DFT results

benzotriazole adsorbed on Si(100)-(2×1), with one H on each dimer atom, coverage 0.85 per nm², intact / r2SCAN+rVV10 / E_def(surface): 0.01 eV / molecular deformation energy on adsorption: 0.00 eV / E_int between the deformed adsorbate and surface: -0.39 eV / dispersion component of the adsorption energy from the nonlocal correlation functional: -0.28 eV
BF₃ adsorbed on bare α-quartz SiO₂(0001) with siloxane-bridge termination, adsorbed as the whole molecule, 0.70 per square nanometre / r2SCAN+rVV10 / E_def(surface): 0.01 eV / molecular deformation energy on adsorption: 0.01 eV / E_int between the deformed adsorbate and surface: -0.33 eV / dispersion component of the adsorption energy from the nonlocal correlation functional: -0.15 eV / adsorption ΔZPE: 0.02 eV / highest harmonic vibrational frequency of the adsorbate: 1447 cm⁻¹
acetic acid adsorbed on AlN(0001), with NH2 on three in four of the top Al atoms and NH3 on the rest, adsorbed as the whole molecule, 1.00 per square nanometre / r2SCAN+rVV10 (remark: the slab has an unscreened polarization field; at best metastable, as a reacted form is lower in r2SCAN+rVV10) / E_def(surface): 0.14 eV / molecular deformation energy on adsorption: 0.11 eV / E_int between the deformed adsorbate and surface: -0.88 eV / dispersion component of the adsorption energy from the nonlocal correlation functional: -0.18 eV
RuCp2 adsorbed on a free monolayer of WSe2, coverage 0.66 per nm², intact / r2SCAN+rVV10 / E_def(surface): 0.00 eV / molecular deformation energy on adsorption: 0.00 eV / E_int between the deformed adsorbate and surface: -0.47 eV / dispersion component of the adsorption energy from the nonlocal correlation functional: -0.39 eV
CpH adsorbed on bare Cu(111), adsorbed as the whole molecule, 1.14 per square nanometre / r2SCAN+rVV10 / E_def(surface): 0.16 eV / molecular deformation energy on adsorption: 0.51 eV / E_int between the deformed adsorbate and surface: -1.60 eV / dispersion component of the adsorption energy from the nonlocal correlation functional: -0.52 eV
hexafluoroacetylacetone (enol) adsorbed on fluorinated monoclinic HfO2(001), with 7.6 bridging F per nm², adsorbed as the whole molecule, 0.95 per square nanometre / r2SCAN+rVV10 (remark: one of several forms of this termination; the surface is metastable, as it has a lower form; at best metastable, as a reacted form is lower in r2SCAN+rVV10) / E_def(surface): 1.65 eV / molecular deformation energy on adsorption: 2.60 eV / E_int between the deformed adsorbate and surface: -5.62 eV / dispersion component of the adsorption energy from the nonlocal correlation functional: -0.74 eV
CF2 adsorbed on amorphous Al2O3 with 7.2 F per nm², coverage 0.90 per nm², intact / r2SCAN+rVV10 (remark: one small patch, and a learned potential made the glass; the surface is metastable, as it has a lower form; at best metastable, as a reacted form is lower in r2SCAN+rVV10) / E_def(surface): 0.24 eV / molecular deformation energy on adsorption: 0.06 eV / E_int between the deformed adsorbate and surface: -1.43 eV / dispersion component of the adsorption energy from the nonlocal correlation functional: -0.13 eV / adsorption ΔZPE: 0.08 eV / highest harmonic vibrational frequency of the adsorbate: 1348 cm⁻¹
Ta(NMe2)5 adsorbed on Ir(111), with a quarter layer of O in fcc hollows (2×2), adsorbed as the whole molecule, 0.98 per square nanometre / r2SCAN+rVV10 (remark: at best metastable, as a reacted form is lower in r2SCAN+rVV10) / E_def(surface): 0.07 eV / molecular deformation energy on adsorption: 0.57 eV / E_int between the deformed adsorbate and surface: -2.75 eV / dispersion component of the adsorption energy from the nonlocal correlation functional: -1.25 eV
adsorbed GeH₄ on the clean p(2×2)-reconstructed Si₀.₅Ge₀.₅(100) surface with buckled dimers, adsorbed as the whole molecule, 0.82 per square nanometre / r2SCAN+rVV10 (remark: one random arrangement of the alloy) / E_def(surface): 0.09 eV / molecular deformation energy on adsorption: 0.14 eV / E_int between the deformed adsorbate and surface: -0.72 eV / dispersion component of the adsorption energy from the nonlocal correlation functional: -0.20 eV / adsorption ΔZPE: 0.02 eV / highest harmonic vibrational frequency of the adsorbate: 2209 cm⁻¹
HNMe2 adsorbed on hydroxylated monoclinic ZrO2(-111), with 4.5 bridging OH per nm², adsorbed as the whole molecule, 0.75 per square nanometre / r2SCAN+rVV10 / E_def(surface): 0.17 eV / molecular deformation energy on adsorption: 0.03 eV / E_int between the deformed adsorbate and surface: -1.57 eV / dispersion component of the adsorption energy from the nonlocal correlation functional: -0.33 eV
C₂H₂ on clean Ru(0001), adsorbed as the whole molecule, 0.99 per square nanometre / r2SCAN+rVV10 / E_def(surface): 0.22 eV / molecular deformation energy on adsorption: 3.49 eV / E_int between the deformed adsorbate and surface: -7.17 eV / dispersion component of the adsorption energy from the nonlocal correlation functional: -0.30 eV / adsorption ΔZPE: 0.04 eV / highest harmonic vibrational frequency of the adsorbate: 3079 cm⁻¹
AlCl3 adsorbed on β-Si3N4(0001) with 6.0 F and 6.0 NH per nm², coverage 0.67 per nm², intact / r2SCAN+rVV10 / E_def(surface): 0.18 eV / molecular deformation energy on adsorption: 0.21 eV / E_int between the deformed adsorbate and surface: -1.47 eV / dispersion component of the adsorption energy from the nonlocal correlation functional: -0.31 eV / adsorption ΔZPE: 0.03 eV / highest harmonic vibrational frequency of the adsorbate: 587 cm⁻¹
Hf(NMe2)4 adsorbed on bare MgO(100), adsorbed as the whole molecule, 0.71 per square nanometre / r2SCAN+rVV10 / E_def(surface): 0.75 eV / molecular deformation energy on adsorption: 1.44 eV / E_int between the deformed adsorbate and surface: -4.05 eV / dispersion component of the adsorption energy from the nonlocal correlation functional: -0.90 eV
ZnMe2 adsorbed on bare W(110), coverage 0.88 per nm², intact / r2SCAN+rVV10 (remark: at best metastable, as a reacted form is lower in r2SCAN+rVV10) / E_def(surface): 0.18 eV / molecular deformation energy on adsorption: 0.61 eV / E_int between the deformed adsorbate and surface: -2.53 eV / dispersion component of the adsorption energy from the nonlocal correlation functional: -0.46 eV
RuO₄ on a distorted clean cubic TaN(100) surface, adsorbed as the whole molecule, 0.65 per square nanometre / r2SCAN+rVV10 (remark: partly dissociated, with a bond stretched by over 18%; the thin slab distorts; the surface is metastable, as it has a lower form; a bond of the surface opens) / E_def(surface): 5.37 eV / molecular deformation energy on adsorption: 11.07 eV / E_int between the deformed adsorbate and surface: -28.57 eV / dispersion component of the adsorption energy from the nonlocal correlation functional: -0.34 eV / adsorption ΔZPE: 0.03 eV / highest harmonic vibrational frequency of the adsorbate: 764 cm⁻¹
SiH2(NEt2)2 adsorbed on TiN(111), with a full layer of O in the places of the next N, and H on one O in three, adsorbed as the whole molecule, 0.62 per square nanometre / r2SCAN+rVV10 (remark: an idealized termination; at best metastable, as a reacted form is lower in r2SCAN+rVV10) / E_def(surface): 0.21 eV / molecular deformation energy on adsorption: 0.31 eV / E_int between the deformed adsorbate and surface: -1.65 eV / dispersion component of the adsorption energy from the nonlocal correlation functional: -0.70 eV